Within ωB97M-V//r2SCAN+rVV10, the reaction PH3(g) → PH2* + H* (dissociative adsorption; PH2 goes to the Ga atom and H to the As atom) at two bonded surface atoms (bare Ga and bare As) on adsorbate-free GaAs(110) at an in-plane lattice strain of −3.0% (periodic surface cell, 1.27 nm²) (remark: not checked against measurements) is found to have a precursor-state adsorption energy before reaction (negative = bound) of -0.76 eV and a reaction energy with the separated reactants as the zero of energy, to the product of -0.45 eV.